At the r²SCAN + T-matrix and Boltzmann transport level, a F atom occupying a C lattice site in 4H-carborundum (4H polytype, hexagonal (h) C site, neutral, 1 unpaired electron, F relaxed off the site, 1e20 defects/cm³) (remark: this method missed its lab check; leaves out scattering by the defect's spin or reorientation; rough, as a distortion around the defect is nearly unstable) shows a mean phonon-defect scattering rate from the mass change alone (2 THz) of 0.0044 ns⁻¹, a mean phonon-defect scattering rate from the mass change alone (3 THz) of 0.023 ns⁻¹, a mean phonon-defect scattering rate from the mass change alone (4 THz) of 0.075 ns⁻¹, a mean phonon-defect scattering rate from the mass change alone (6 THz) of 0.44 ns⁻¹, a mean phonon-defect scattering rate from the mass change alone (8 THz) of 2.4 ns⁻¹ and a mean phonon-defect scattering rate from the mass change alone (12 THz) of 2.5 ns⁻¹.

According to r²SCAN + T-matrix and Boltzmann transport, a P atom occupying a Zn lattice site in rhombohedral IGZO in R3m (ordered host, 1×10²⁰ defects per cm³ in charge state +3, excluding free-carrier scattering) (remark: this method missed its lab check on dopants that give free carriers; the real, disordered material conducts heat much less well) has a mean phonon-defect scattering rate from the mass change alone (0.5 THz) of 0.0014 ns⁻¹, a mean phonon-defect scattering rate from the mass change alone (1 THz) of 0.023 ns⁻¹, a mean phonon-defect scattering rate from the mass change alone (1.5 THz) of 0.12 ns⁻¹, a mean phonon-defect scattering rate from the mass change alone (2 THz) of 0.45 ns⁻¹, a mean phonon-defect scattering rate from the mass change alone (3 THz) of 5.5 ns⁻¹ and a mean phonon-defect scattering rate from the mass change alone (4 THz) of 16 ns⁻¹.

According to r²SCAN + T-matrix and Boltzmann transport, a C atom occupying an O lattice site in monoclinic gallia (1×10²⁰ cm⁻³ neutral defects, C relaxed away from the ideal threefold O position shared by two Ga-centered tetrahedra) (remark: this method missed its lab check) has a mean phonon-defect scattering rate from the mass change alone (1.5 THz) of 0.0012 ns⁻¹, a mean phonon-defect scattering rate from the mass change alone (2 THz) of 0.0041 ns⁻¹, a mean phonon-defect scattering rate from the mass change alone (3 THz) of 0.019 ns⁻¹, a mean phonon-defect scattering rate from the mass change alone (4 THz) of 0.074 ns⁻¹ and a mean phonon-defect scattering rate from the mass change alone (6 THz) of 2.5 ns⁻¹.

According to PBEsol (partly with r²SCAN force constants) + T-matrix and Boltzmann transport, a Cr atom occupying an Al lattice site in sapphire (aluminium oxide) (neutral defect with 3 unpaired electrons, concentration 1 × 10²⁰ cm⁻³) (remark: the same calculation in r2SCAN missed its lab check; leaves out scattering by the defect's spin or reorientation) has a mean phonon-defect scattering rate from the mass change alone (2 THz) of 0.076 ns⁻¹, a mean phonon-defect scattering rate from the mass change alone (3 THz) of 0.47 ns⁻¹, a mean phonon-defect scattering rate from the mass change alone (4 THz) of 2.0 ns⁻¹, a mean phonon-defect scattering rate from the mass change alone (6 THz) of 33 ns⁻¹, a mean phonon-defect scattering rate from the mass change alone (8 THz) of 59 ns⁻¹ and a mean phonon-defect scattering rate from the mass change alone (12 THz) of 28 ns⁻¹.

At the PBEsol (partly with r²SCAN force constants) + T-matrix and Boltzmann transport level, a Pd atom occupying an Al lattice site in wurtzite aluminium nitride (neutral defect with 3 unpaired electrons, concentration 1 × 10²⁰ cm⁻³) (remark: the same calculation in r2SCAN missed its lab check; leaves out scattering by the defect's spin or reorientation) shows a mean phonon-defect scattering rate from the mass change alone (2 THz) of 1.6 ns⁻¹, a mean phonon-defect scattering rate from the mass change alone (3 THz) of 14 ns⁻¹, a mean phonon-defect scattering rate from the mass change alone (4 THz) of 120 ns⁻¹, a mean phonon-defect scattering rate from the mass change alone (6 THz) of 120 ns⁻¹, a mean phonon-defect scattering rate from the mass change alone (8 THz) of 65 ns⁻¹ and a mean phonon-defect scattering rate from the mass change alone (12 THz) of 62 ns⁻¹.